Calculated properties

rutile SnO₂, silver-on-tin substitution (Ag_Sn), M_tot = 0 μ_B at q = +1, M_tot = 1 μ_B at q = 0
functional: HSE06 hybrid DFT
donor level (+/0) above Ev: 0.86 eV
donor level (+/0) below Ec: 2.00 eV

reaction Al(CH₃)₂BrCl* → Al(CH₃)BrCl* + CH₃* on Al-terminated D0₂₃-ZrAl₃(110)
functional: RPBE//rev-vdW-DF2
intrinsic activation energy of the surface step, from the adsorbed reactant: 1.27 eV

Pt_Si point defect near the SiO₂/Si(001) interface, 3.6 Å deep in Si, measured from interface 1
functional: HSE06 hybrid DFT
remark: one site in one model; one charge is only metastable
thermodynamic charge-state transition energy (+2/+1) from the top of the silicon valence band: -0.35 eV
thermodynamic charge-state transition energy (+1/0) from the top of the silicon valence band: -0.05 eV
thermodynamic charge-state transition energy (-1/-2) from the top of the silicon valence band: 1.27 eV

α-GaN, beryllium–cadmium complex (Beᵢ–Cd_Ga), charge +1, C1 but nearly Cs symmetry, local vibrational mode: the 2nd highest of 7
functional: HSE06 at r²SCAN's lattice
wave number within the harmonic approximation: 838 cm^-1

hexagonal La2O3 (P-3m1), F on O's site next to N on O's site, charge 0, at a 6-fold site of O and a 4-fold site of O, Cs symmetry, local vibrational mode: the only one
functional: r2SCAN meta-GGA
remark: its lab check passed, but had no case like this; may lie within the host's longitudinal optical band
harmonic ¹⁴N → ¹⁵N isotope shift for the defect N atom: -10.7 cm^-1

amorphous In-Ga-Zn-O (In:Ga:Zn = 5:1:6), Zn atom (neighbours O at 2.00, 2.01, 2.05, 2.16 and 2.17 Å; nearest metal Zn at 2.85 Å), quenched sample no. 5, free of defects
functional: HSE06 ΔSCF on r²SCAN geometries
remark: not checked against measurements; a learned potential made the glass
Zn 2p core-level shift (CLS) from the mean Zn binding energy in the pristine film: -0.26 eV

formation of Si(N(CH₃)₂)(OCH₃)₃ and SiH₃OCH₃ from Si(OCH₃)₄ and SiH₃N(CH₃)₂ by gas-phase ligand exchange
functional: ωB97X-D3(BJ)
entropy of reaction at 298 K and 1 bar: 4.4 J/(mol K)
ZPE contribution to the enthalpy of reaction: 0.0 kJ/mol

Hf(HCl)Cp(NH)Cl2 adsorbed on Hf/N-terminated HfN(100)
functional: rev-vdW-DF2
remark: an adsorbate's ring lies on the surface, and has nearly left its metal; some starts fell apart, so it may be short-lived
d_min(Hf–N), adsorbate Hf to surface N: 2.16 angstrom
shortest hafnium-hafnium bond from adsorbate to surface: 3.05 angstrom
d_min(C–Hf), adsorbate C to surface Hf: 2.37 angstrom
d_min(Cl–Hf), adsorbate Cl to surface Hf: 2.62 angstrom
d_min(N–Hf), adsorbate N to surface Hf: 2.13 angstrom
largest C-C bond length inside the adsorbate: 1.49 angstrom

sinoite (Si₂N₂O), phosphorus–boron complex (P_Si–B_Si), charge -1, spin 1/2, about C1 symmetry, nucleus: N with 1 P at 1.73 Å and 2 Si at 1.73 to 1.74 Å, 1.73 Å from the atom with the most spin
functional: HSE06 hybrid DFT
remark: this charge is never the stable one
¹⁴N Fermi contact hyperfine constant: 47.2 MHz
¹⁴N dipolar HFCC A_dip (A∥ = A_iso + 2A_dip): 2.78 MHz
¹⁴N nuclear quadrupole coupling constant: -2.84 MHz
η: 0.66
N↑ − N↓ in the atom's Voronoi cell: 0.074 electrons
PAW-sphere s spin population of the atom: 0.015 electrons

beta-Si₃N₄, vacancy–boron complex (V_N–B_Si), on N bonded to 3 Si at 1.73 Å on average, magnetization 1 μB per cell at charge -1 and 0 μB per cell at charge -2
functional: DD-r²SCAN + one-dimensional multiphonon theory with HSE06 coupling
remark: one charge is never the lowest (negative U); the pair isn't bound at some charges; one vibration describes it poorly; such values missed their lab check badly, and real capture can be far faster
direct nonradiative multiphonon electron capture cross section at room temperature, initial charge state -1: 8.3e-17 cm²

Si on Ga's site with added H near the interface of SiO2 on the polar faces of GaN, 3.3 Å into the GaN from interface 1, the Ga face, (0001), of GaN against SiO2
functional: HSE06 hybrid DFT
remark: one site in one model; its depth differs with its charge; this method missed its lab check
thermodynamic charge-state transition energy (+2/+1) from the valence band top of GaN: 2.31 eV
thermodynamic charge-state transition energy (+1/0) from the valence band top of GaN: 2.65 eV

hydroxylated monoclinic HfO2(-111), with 2.3 terminal OH and 2.3 bridging OH per nm², band of the skeletal bend at S bonded to C and three O (the lower in wavenumber of 2 such; 2 modes per cell) at the reacting site after the step OH* + MeSO3H → O3SMe* + H2O, 1.3 nm² cell
functional: DFT (PBEsol)
remark: such values missed their lab check in r2SCAN+rVV10; the product may have lower forms
intensity-weighted mean harmonic frequency: 370 cm^-1

α-Al₂O₃ (R3̄c), nitrogen–gallium complex (N_O–Ga_Al), charge state +3, C1 symmetry
functional: RPBE at r²SCAN's lattice
interatomic distance d_N–O from the defect N, averaged over 2 adjacent O atoms: 1.506 angstrom

Ni3Al (Pm-3m), L12 structure, in shear on (111) along [-1-12], other stresses relaxed
functional: DFT (PBEsol)
τ_true(γ = 1.4%): 0.97 GPa
τ_true(γ = 3.5%): 2.53 GPa
τ_true(γ = 7%): 5.34 GPa
τ_true(γ = 10.5%): 8.43 GPa
τ_true(γ = 14%): 11.4 GPa

MoP (P6̄m2), one N atom captured by the Mo monovacancy, 3 P and 1 Mo around the N atom, energy to form the vacancy counted, N₂ gas as the N source, removed Mo placed in a pure Mo reservoir
functional: r2SCAN meta-GGA
remark: not checked against measurements
heat of solution without zero-point correction: 3.93 eV
solution energy E_sol including zero-point energy: 3.95 eV

pristine Cu₂O(111), C atom (bonded to 3 H and Si; one of 2 alike) of intact adsorbed SiMe2(NMe2)2, surface concentration Γ = 0.81 nm⁻²
functional: r²SCAN+rVV10
remark: another termination may be more stable; the surface is metastable, as it has a lower form
bond length d(C-H): 1.09 angstrom
bond length d(C-Si): 1.85 angstrom
Δz above the uppermost heavy atom of the adsorbate-free surface: 2.9 angstrom

Al(CH₃)₂ClI adsorbed on Al/Cu-terminated θ-CuAl₂(101)
functional: rev-vdW-DF2
remark: this method missed its lab check
formation energy (reference states: Al(s), CH₄(g), HCl(g), HI(g), H₂(g)): -2.35 eV

β-Ga₂O₃ (C2/m), chlorine–calcium complex (Cl_O–Ca_Ga), charge +1, spin 1/2, on the O site with 3 Ga at a mean 1.91 Å and the Ga site with 6 O at a mean 2.00 Å, about C1 symmetry, nucleus: O with 3 Ga at 1.86 to 1.96 Å, 2.71 Å from the atom with the most spin
functional: PBEsol on HSE06 geometries
isotropic ¹⁷O HFCC: -5.98 MHz
¹⁷O anisotropic hfi parameter (A∥ − a)/2: -12.9 MHz
¹⁷O quadrupole coupling constant: 5.89 MHz
N↑ − N↓ in the atom's Voronoi cell: 0.081 electrons

an α-In2Se3-type monolayer of In2SeTe2 (Se-In-Te-In-Te from the bottom), the polar form is the one with its fourfold metal below, uniform polarization reversal at fixed lattice
functional: HSE06 on r²SCAN+rVV10 geometries
remark: not checked against measurements; not at this method's own saddle
ferroelectric switching barrier from the polar form: 63.13 meV per 5-atom cell

amorphous SiO₂ with 1.4 free OH groups per nm², one impact of a neutral 25 eV Kr atom, normal incidence, impact parameters 0.34 Å to O (0.6 Å deep) and 1.46 Å to Si (1.2 Å deep), slab at 0 K, depth measured from the topmost host atom, positive inward
functional: r²SCAN molecular dynamics
remark: one trajectory, not a mean; a learned potential made the glass
depth z of the projectile 1.3 fs into the simulation: -2.81 angstrom
depth z of the projectile 10.3 fs into the simulation: -2.12 angstrom
depth z of the projectile 19.3 fs into the simulation: -1.45 angstrom
depth z of the projectile 28.3 fs into the simulation: -0.85 angstrom
depth z of the projectile 29.8 fs into the simulation: -0.76 angstrom
depth z of the projectile 43.2 fs into the simulation: -0.12 angstrom

H-terminated Si(100)-(2×1) with one H per dimer atom, reaction Si-H* + ZrI4 → Si-ZrI3* + HI (ligand exchange on a hydrogen-ended surface), 1.18 nm² surface cell
functional: transition-state theory on r²SCAN+rVV10
remark: not checked against measurements
lg(r/s⁻¹) per vacant site for reaction from the gas phase at 100 °C and 1 Torr: -16.3
lg(r/s⁻¹) per vacant site for reaction from the gas phase at 200 °C and 1 Torr: -12.9
lg(r/s⁻¹) per vacant site for reaction from the gas phase at 300 °C and 1 Torr: -10.7
lg(r/s⁻¹) per vacant site for reaction from the gas phase at 400 °C and 1 Torr: -9.1
log_10 k(100 °C) for barrier crossing by the adsorbed reactant (k in s⁻¹): -9.0
log_10 k(200 °C) for barrier crossing by the adsorbed reactant (k in s⁻¹): -4.5

gaseous GeMeBr3, name: tribromo(methyl)germane
functional: binary-encounter-Bethe (BEB) theory on G0W0 levels//ωB97X-D3(BJ)
remark: not checked against measurements
total cross section for ionization by electron impact at 100 eV: 17.7 Å²
total cross section for ionization by electron impact at 200 eV: 13.2 Å²
total cross section for ionization by electron impact at 500 eV: 7.37 Å²
total cross section for ionization by electron impact at 1000 eV: 4.37 Å²

interstitial O near the interface of amorphous Hf0.5Zr0.5O2 on amorphous SiO2, 4.0 Å into the amorphous Hf0.5Zr0.5O2 from interface 1, bonded to 3 Hf + 1 O at charge +2, bonded to 1 Hf + 1 Si at charge -2
functional: HSE06 hybrid DFT
remark: one site in one model; a metastable level; the glass itself may hold the carrier; includes a wider rearrangement of the stack; the defect moves or rebonds away from this site; not converged with the cell's size; this method missed its lab check; includes rebonding
E − EV of amorphous Hf₀.₅Zr₀.₅O₂ for the vertical +1 → 0 transition: 1.95 eV
E_rel (q: +1 → 0, after the vertical transition): 1.91 eV
total mass-weighted displacement, +1/0: 15.4 amu^½ Å

clean Si₀.₅Ge₀.₅(001)-2×1, band of the wag of SiH2 bonded to two Si (mixed with the twist of SiH2 bonded to two Si; rock of SiH3 bonded to Si; one mode per cell) at the reacting site after the step Si2H6(g) → Si2H5* + H* (at the two atoms of one dimer (bare Si and bare Si)), 2.5 nm² supercell
functional: r²SCAN+rVV10
remark: not checked against measurements; the product may have lower forms
absolute IR intensity A per cell (E-field perpendicular to the surface): 12 km/mol